When ordered GaSb0.5P0.5 (#122) is calculated with G0W0 from r²SCAN (with r²SCAN's spin-orbit coupling added), the calculated least direct gap by G0W0 with spin-orbit coupling is 1.54 eV and the calculated excess of the least direct gap over the band gap by G0W0 with spin-orbit coupling is 0.00 eV.
When Ca4Nb2O9 (#14) is calculated with G0W0 from r²SCAN (with r²SCAN's spin-orbit coupling added), the calculated least direct gap by G0W0 with spin-orbit coupling is 5.59 eV and the calculated excess of the least direct gap over the band gap by G0W0 with spin-orbit coupling is 0.02 eV.
We ran G0W0 from r²SCAN (with r²SCAN's spin-orbit coupling added) on ordered Mg0.75Cd0.25Se (#215) and found that its calculated least direct gap by G0W0 with spin-orbit coupling is 3.62 eV and its calculated excess of the least direct gap over the band gap by G0W0 with spin-orbit coupling is 0.00 eV.
When Sr4Zr3O10 (Fmm2) is calculated with G0W0 from r²SCAN (with r²SCAN's spin-orbit coupling added), the calculated least direct gap by G0W0 with spin-orbit coupling is 5.87 eV and the calculated excess of the least direct gap over the band gap by G0W0 with spin-orbit coupling is 0.35 eV.
We ran G0W0 from r²SCAN (with r²SCAN's spin-orbit coupling added) on KSrP (#62) and found that its calculated least direct gap by G0W0 with spin-orbit coupling is 2.60 eV and its calculated excess of the least direct gap over the band gap by G0W0 with spin-orbit coupling is 0.00 eV.
We ran G0W0 from r²SCAN (with r²SCAN's spin-orbit coupling added) on Y6WO12 (#148) and found that its calculated least direct gap by G0W0 with spin-orbit coupling is 5.13 eV and its calculated excess of the least direct gap over the band gap by G0W0 with spin-orbit coupling is 0.05 eV.
When Pb2ZrTiO6 (P4mm) is calculated with G0W0 from r²SCAN (with r²SCAN's spin-orbit coupling added), the calculated least direct gap by G0W0 with spin-orbit coupling is 3.88 eV and the calculated excess of the least direct gap over the band gap by G0W0 with spin-orbit coupling is 0.28 eV.
We ran G0W0 from r²SCAN (with r²SCAN's spin-orbit coupling added) on ordered Mg0.25Hg0.25Cd0.5Se (#121) and found that its calculated least direct gap by G0W0 with spin-orbit coupling is 1.77 eV and its calculated excess of the least direct gap over the band gap by G0W0 with spin-orbit coupling is 0.00 eV.
We ran G0W0 from r²SCAN (with r²SCAN's spin-orbit coupling added) on LuOBr (#129) and found that its calculated least direct gap by G0W0 with spin-orbit coupling is 6.42 eV and its calculated excess of the least direct gap over the band gap by G0W0 with spin-orbit coupling is 0.05 eV.
We ran G0W0 from r²SCAN (with r²SCAN's spin-orbit coupling added) on In3Sb5O12 (#217) and found that its calculated least direct gap by G0W0 with spin-orbit coupling is 4.01 eV and its calculated excess of the least direct gap over the band gap by G0W0 with spin-orbit coupling is 0.00 eV.
When AlSe (#160) is calculated with G0W0 from r²SCAN (with r²SCAN's spin-orbit coupling added), the calculated least direct gap by G0W0 with spin-orbit coupling is 3.49 eV and the calculated excess of the least direct gap over the band gap by G0W0 with spin-orbit coupling is 1.08 eV.
We ran G0W0 from r²SCAN (with r²SCAN's spin-orbit coupling added) on Na3SbO4 (P2/c) and found that its calculated least direct gap by G0W0 with spin-orbit coupling is 5.25 eV and its calculated excess of the least direct gap over the band gap by G0W0 with spin-orbit coupling is 0.00 eV.
When Bi2OSe2 (#129) is calculated with G0W0 from r²SCAN (with r²SCAN's spin-orbit coupling added), the calculated least direct gap by G0W0 with spin-orbit coupling is 0.66 eV and the calculated excess of the least direct gap over the band gap by G0W0 with spin-orbit coupling is 0.00 eV.
We ran G0W0 from r²SCAN (with r²SCAN's spin-orbit coupling added) on Cd2ZnSe3 (Imm2) and found that its calculated least direct gap by G0W0 with spin-orbit coupling is 1.82 eV and its calculated excess of the least direct gap over the band gap by G0W0 with spin-orbit coupling is 0.00 eV.
We ran G0W0 from r²SCAN (with r²SCAN's spin-orbit coupling added) on AgGaGeSe4 (I-4) and found that its calculated least direct gap by G0W0 with spin-orbit coupling is 2.30 eV and its calculated excess of the least direct gap over the band gap by G0W0 with spin-orbit coupling is 0.00 eV.
We ran G0W0 from r²SCAN (with r²SCAN's spin-orbit coupling added) on Rb2Zn3SiP4 (#72) and found that its calculated least direct gap by G0W0 with spin-orbit coupling is 1.88 eV and its calculated excess of the least direct gap over the band gap by G0W0 with spin-orbit coupling is 0.05 eV.
We ran G0W0 from r²SCAN (with r²SCAN's spin-orbit coupling added) on beta-Ga2O3 (#12) and found that its calculated least direct gap by G0W0 with spin-orbit coupling is 4.94 eV and its calculated excess of the least direct gap over the band gap by G0W0 with spin-orbit coupling is 0.09 eV.
We ran G0W0 from r²SCAN (with r²SCAN's spin-orbit coupling added) on Ca2CdN2 (#139) and found that its calculated least direct gap by G0W0 with spin-orbit coupling is 1.85 eV and its calculated excess of the least direct gap over the band gap by G0W0 with spin-orbit coupling is 0.89 eV.
When YInS3 (#11) is calculated with G0W0 from r²SCAN (with r²SCAN's spin-orbit coupling added), the calculated least direct gap by G0W0 with spin-orbit coupling is 3.55 eV and the calculated excess of the least direct gap over the band gap by G0W0 with spin-orbit coupling is 0.04 eV.
When orthorhombic perovskite CaHfO3 is calculated with G0W0 from r²SCAN (with r²SCAN's spin-orbit coupling added), the calculated least direct gap by G0W0 with spin-orbit coupling is 6.81 eV and the calculated excess of the least direct gap over the band gap by G0W0 with spin-orbit coupling is 0.00 eV.
We ran G0W0 from r²SCAN on CaMg2F6 (#12) and found that its calculated least direct gap by G0W0 with spin-orbit coupling is 12.18 eV and its calculated excess of the least direct gap over the band gap by G0W0 with spin-orbit coupling is 0.02 eV.
When orthorhombic Sr2Ge (Pnma) is calculated with G0W0 from r²SCAN (with r²SCAN's spin-orbit coupling added), the calculated least direct gap by G0W0 with spin-orbit coupling is 0.95 eV and the calculated excess of the least direct gap over the band gap by G0W0 with spin-orbit coupling is 0.00 eV.
We ran G0W0 from r²SCAN (with r²SCAN's spin-orbit coupling added) on Zr3WN6 (#36) and found that its calculated least direct gap by G0W0 with spin-orbit coupling is 2.87 eV and its calculated excess of the least direct gap over the band gap by G0W0 with spin-orbit coupling is 0.32 eV.
When Cd3TeSe2 (#156) is calculated with G0W0 from r²SCAN (with r²SCAN's spin-orbit coupling added), the calculated least direct gap by G0W0 with spin-orbit coupling is 0.96 eV and the calculated excess of the least direct gap over the band gap by G0W0 with spin-orbit coupling is 0.00 eV.